{"formula": "AsCs3Nb2Se11", "sg": "Cc", "xc": "revPBE", "computed bandgap energy [eV]": 1.2}
{"formula": "osmium sesquisilicide", "sg": "Pbcn", "xc": "vdW-DF3-opt2", "E_form [eV atom⁻¹]": -0.4, "measured": "formation enthalpy -49.5 kcal/mol, or -0.429 eV/atom (298 K)"}